[PBEsol] O-vacancy diffusion along the (100) twin boundary in m-ZrO2, charge state of the defect: 0 (remark: the same calculation in r2SCAN missed its lab check; not relaxed in its magnetic state): Em along [001] = 1.27 eV
[r²SCAN+rVV10] hydroxylated α-cristobalite SiO2(101) (single silanols, 4.9 OH/nm²), band of the C-C stretch of CH bonded to two C and Hf (the lower in wavenumber of 2 such; one mode per cell) at the reacting site before the step O-Hf(C5H5)(NMe2)(OH)* + H2O → O-Hf(C5H5)(OH)2* + HNMe2 (earlier: HfCp(NMe2)3 binds at O-H and loses NMe2 as HNMe2, then H2O replaces the grafted group's NMe2 with OH, releasing HNMe2), A_cell = 1.6 nm² (remark: not checked against measurements): infrared band strength per cell for out-of-plane polarisation = 0.1 km/mol
[optB88-vdW//rev-vdW-DF2] Ni(CH2CHCH2)Cp adsorbed on Al-terminated Ni2Al3(10-11) (remark: the same calculation in rev-vdW-DF2 missed its lab check): formation energy with respect to gas-phase allyl(cyclopentadienyl)nickel = -1.27 eV, E_f [reference phases: Ni(s), CH4(g), H2(g)] = 8.53 eV
[r²SCAN+rVV10] β-Si3N4(0001) surface with OH and NH densities of 6.0 and 6.0 per nm², after 5.3 HF per nm² were adsorbed, A = 1.50 nm² per surface cell (remark: a rebuilt layer, which a real surface needn't reach; the starting surface has a lower form): N_broken (back bonds, per cell) = 11
[r²SCAN+rVV10] bare wurtzite ZnO(10-10), etch step SOCl2(g) → Cl (on 2 Zn) + SOCl (on 1 O and 1 Zn), with the surface's Zn-O formed, and Zn-O parted (SOCl2 breaking its S-Cl bond), 1.34 nm² cell: zero-point vibrational energy (ZPVE) correction to the pre-reaction adsorption energy = 0.02 eV
[ωB97M-V/SMD//B3LYP-D4 with 12 explicit outer waters plus a DLPNO-CCSD(T) correction found without them] proton dissociation step [Pd(C2H8N2)(H2O)2]^2+ <=> [Pd(C2H8N2)(OH)(H2O)]^+ + H^+ in water, ligand, in any protonation state: ethylenediamine (remark: the same calculation in ωB97M-V/SMD missed its lab check; the method's mean absolute error on like measurements is 1.9 log units; a structure keeps a stray imaginary mode): ionisation constant pKa at 25 °C = 5.0
[PBEsol on HSE06 geometries] InP, vacancy on the indium sublattice neighboring antisite phosphorus on the indium sublattice (VIn–PIn), charge 0, spin 1/2, about Cs symmetry, nucleus: P with 4 In at 2.56 to 2.57 Å, 4.06 Å from the atom with the most spin (remark: a lower, rearranged state exists): Voronoi atomic spin population ρ = 0.044 electrons
[HSE06] cubic Y2O3, substitutional zirconium impurity at the yttrium site neighboring a substitutional germanium impurity at the yttrium site (ZrY–GeY), most stable geometry for each charge state (remark: not checked against measurements): change in defect formation energy at -1.5% volumetric strain under hydrostatic deformation, charge state -2, Fermi level at the VBM = 71 meV, change in defect formation energy at +1.5% volumetric strain under hydrostatic deformation, charge state -2, Fermi level at the VBM = -81 meV, change in defect formation energy at -2% biaxial strain in the (001) plane, most favorable orientation, charge state -2, Fermi level at the VBM = -68 meV, change in defect formation energy at +2% biaxial strain in the (001) plane, most favorable orientation, charge state -2, Fermi level at the VBM = -359 meV, formation energy at -1% strain under [110] uniaxial stress relative to the unstrained crystal, charge state -2, energetically most favourable orientation, Fermi level at the valence band maximum = -61 meV, formation energy at +1% strain under [110] uniaxial stress relative to the unstrained crystal, charge state -2, energetically most favourable orientation, Fermi level at the valence band maximum = -73 meV
[HSE06] O-deficient, Mg-doped monoclinic Hf0.75Zr0.25O2 (P21/c), 6.25% of cation sites holding Mg and 3.12% of O sites empty for charge neutrality, cell and ions relaxed to zero stress, single Hf23Zr7Mg2O62 SQS cell: mean static dielectric constant at fixed strain = 16.8, minimum principal value of the static relative permittivity tensor at fixed strain = 14.8, intermediate principal low-frequency dielectric constant at constant strain, ionic plus electronic = 17.4, maximum principal value of the clamped static dielectric tensor (constant strain) = 18.3
[RPBE//rev-vdW-DF2] reaction AlI3* → AlI2* + I* on Al-terminated Al3Ti(110) precovered with 3.6 N(CH3)2 per nm², lateral cell area: 1.4 nm² (remark: the layer rearranges into a higher form than its reference, and a lower one may exist; the barrier may be too high, as the path starts above the reactants' lowest state; the saddle has no imaginary mode on a rigid slab; the reactant is unbound in this method, so this means little): activation energy from the adsorbed reactant = 1.01 eV
[HSE06] O vacancy with added 2 F near the interface of SiO2 on the polar faces of 4H-SiC, 5.0 Å deep in amorphous SiO2 measured from interface 1, SiO2 on the (0001) Si face of 4H-SiC (remark: one site in one model): total spin magnetisation in charge state 0 = 0.00 Bohr magnetons
[r²SCAN] PbZrO3 (space group Pbam), F on O's site, on the 4g site with 2 Zr + 1 Pb neighbours at a mean 2.21 Å (remark: this charge state isn't settled): d_min(F–Zr), q = -3 = 2.25 Å, magnitude of the F displacement from its lattice site for defect charge -3 = 1.08 Å